DFT results

Compound	Symmetry	Case	Method	Volume that one added H atom takes up [Å³]	Change of the cell's net moment with one H atom added [μB]
Ga4SnSb2Te	I-42m, tetragonal	interstitial hydrogen (H_i)	r2SCAN+rVV10	19.2	0.00
V5Al2C3	R-3m	interstitial H	r²SCAN	1.1	0.00
Zr6In2N	Fm-3m	interstitial H	r²SCAN	0.2	-1.02
Cd5Te4Se	P3m1	interstitial H	r2SCAN+rVV10	27.7	0.00
yttrium cyanamide	C2/m, monoclinic	interstitial hydrogen (H_i)	r²SCAN	1.5	0.00
inverse spinel magnesium gallium oxide	Imma, orthorhombic	interstitial hydrogen (H_i)	r²SCAN	9.5	0.00
IrGa3	P4_2/mnm, tetragonal	interstitial hydrogen (H_i)	r²SCAN	4.5	0.00
AgIn3P2Te2	P-4m2, tetragonal	interstitial hydrogen (H_i)	r2SCAN+rVV10	5.9	0.00
Bi2Mg4O9	P-3c1	interstitial H	r²SCAN	6.4	0.97
zinc-blende GaSb	F-43m	interstitial H	r2SCAN+rVV10	21.6	0.00
antiferroelectric lead zirconium oxide	-	interstitial hydrogen (H_i)	r²SCAN	25.0	0.00
SrGa4O7	C2/c, monoclinic	interstitial hydrogen (H_i)	r²SCAN	9.0	0.00